Formula  Space group  System  Method  Result  observed
MnCo5Ga2  P4/mmm, #123  double counting: fixed, bands: r2scan, kelvin: 600  r²SCAN+DMFT at 600 K with a fixed double counting, paramagnetic  paramagnet's gap by DMFT 0.0 eV; paramagnet's largest lasting local moment along one axis by DMFT 3.37 μB; largest instantaneous local moment along one axis by DMFT 3.57 μB  -
Ti3TaC2  R-3m  -  PBEsol+DMFT at 600 K with a fixed double counting, paramagnetic  paramagnet's gap by DMFT 0.0 eV; mass enhancement by DMFT 1.13; electronic heat capacity coefficient γ by DMFT, per formula unit 11.4 mJ/(mol K²); largest instantaneous local moment along one axis by DMFT 1.57 μB; paramagnet's largest lasting local moment along one axis by DMFT 0.11 μB  -
FePt5  Cmmm, #65  -  PBEsol+DMFT at 600 K with a fixed double counting, paramagnetic  paramagnet's gap by DMFT 0.0 eV; instantaneous local moment by DMFT 3.066 μB; lasting local moment by DMFT 2.93 μB  -
Ti4Sn  Imma, #74  -  PBEsol+DMFT at 600 K with a fixed double counting, paramagnetic  paramagnet's gap by DMFT 0.0 eV; mass enhancement by DMFT 1.39; electronic heat capacity coefficient γ by DMFT, per formula unit 24.6 mJ/(mol K²); largest instantaneous local moment along one axis by DMFT 1.73 μB; paramagnet's largest lasting local moment along one axis by DMFT 0.48 μB  -
Ta2Al4C5  R-3m, #166  -  PBEsol+DMFT at 600 K with a fixed double counting, paramagnetic  paramagnet's gap by DMFT 0.0 eV; mass enhancement by DMFT 1.04; electronic heat capacity coefficient γ by DMFT, per formula unit 4.4 mJ/(mol K²); instantaneous local moment by DMFT 1.624 μB; lasting local moment by DMFT 0.04 μB  -
Ti2Ni3Zn  P-3m1, #164  -  r²SCAN+DMFT at 600 K with a fixed double counting, paramagnetic  paramagnet's gap by DMFT 0.0 eV; mass enhancement by DMFT 1.22; electronic heat capacity coefficient γ by DMFT, per formula unit 12.8 mJ/(mol K²); largest instantaneous local moment along one axis by DMFT 1.62 μB; paramagnet's largest lasting local moment along one axis by DMFT 0.13 μB  -
Ba2RhGe  P21/m, #11  double counting: fixed, bands: pbesol, kelvin: 600  PBEsol+DMFT at 600 K with a fixed double counting, paramagnetic  paramagnet's gap by DMFT 0.0 eV; mass enhancement by DMFT 1.06; electronic heat capacity coefficient γ by DMFT, per formula unit 6.0 mJ/(mol K²); lasting local moment by DMFT 0.10 μB; instantaneous local moment by DMFT 1.042 μB  -
Zr4Ti3  P63/m, #176  -  PBEsol+DMFT at 600 K with a fixed double counting, paramagnetic  paramagnet's gap by DMFT 0.0 eV; mass enhancement by DMFT 1.09; electronic heat capacity coefficient γ by DMFT, per formula unit 20.0 mJ/(mol K²); largest instantaneous local moment along one axis by DMFT 1.65 μB; paramagnet's largest lasting local moment along one axis by DMFT 0.15 μB  -
Mg2MnFe3  R-3m, #166  double counting: fixed, bands: pbesol, kelvin: 600  PBEsol+DMFT at 600 K with a fixed double counting, paramagnetic  paramagnet's gap by DMFT 0.0 eV; paramagnet's largest lasting local moment along one axis by DMFT 2.96 μB; largest instantaneous local moment along one axis by DMFT 3.27 μB  -
CaCuO2  P4/mmm  u: 14.0, double counting: following, bands: pbesol, kelvin: 600  PBEsol+DMFT at 600 K with U = 14 eV, paramagnetic  paramagnet's gap by DMFT 1.7 eV; paramagnet's largest lasting local moment along one axis by DMFT 0.86 μB; largest instantaneous local moment along one axis by DMFT 0.953 μB  CaCuO2 (P4/mmm): band gap = 1.5 eV
Zr2Fe3Al  P63/mmc, #194  double counting: fixed, kelvin: 600  r²SCAN+DMFT at 600 K with a fixed double counting, paramagnetic  paramagnet's gap by DMFT 0.0 eV  -
CuMn5Te8  F-43m, #216  double counting: fixed, kelvin: 600  r²SCAN+DMFT at 600 K with a fixed double counting, paramagnetic  paramagnet's gap by DMFT 0.0 eV; paramagnet's largest lasting local moment along one axis by DMFT 4.07 μB; largest instantaneous local moment along one axis by DMFT 4.16 μB  -
V5Cr  Cmmm, #65  -  PBEsol+DMFT at 600 K with a fixed double counting, paramagnetic  paramagnet's gap by DMFT 0.0 eV; mass enhancement by DMFT 1.29; electronic heat capacity coefficient γ by DMFT, per formula unit 28.1 mJ/(mol K²); largest instantaneous local moment along one axis by DMFT 1.99 μB; paramagnet's largest lasting local moment along one axis by DMFT 0.30 μB  -
Ti3AlN  Pm-3m  -  r²SCAN+DMFT at 600 K with a fixed double counting, paramagnetic  paramagnet's gap by DMFT 0.0 eV; mass enhancement by DMFT 1.21  -
Fe2CoAl  Immm, #71  -  r²SCAN+DMFT at 600 K with a fixed double counting, paramagnetic  paramagnet's gap by DMFT 0.0 eV; largest instantaneous local moment along one axis by DMFT 2.27 μB; paramagnet's largest lasting local moment along one axis by DMFT 1.71 μB  -
HfTiAs  Pnma, #62  -  r²SCAN+DMFT at 600 K with a fixed double counting, paramagnetic  paramagnet's gap by DMFT 0.0 eV; mass enhancement by DMFT 1.20; electronic heat capacity coefficient γ by DMFT, per formula unit 6.2 mJ/(mol K²); largest instantaneous local moment along one axis by DMFT 1.61 μB; paramagnet's largest lasting local moment along one axis by DMFT 0.20 μB  -